Simulation summary

ordered Hg$_{0.5}$Zn$_{0.5}$Te (No. 115)
functional: PBE0
theoretical E$_{g}$: 1.65 eV

VZn$_{3}$ (No. 221)
functional: rSCAN
theoretical E$_{g}$: 0.00 eV

antifluorite rubidium telluride (No. 225)
functional: GW (G₀W₀@PBE)
theoretical E$_{g}$: 3.40 eV
experimental value: Rb2Te (phase not stated): band gap = 3.3 eV

beta-tin silicon (No. 141)
functional: LAK
theoretical E$_{g}$: 0.00 eV
experimental value: Si (diamond, Fd-3m): band gap = 1.12 eV (300 K)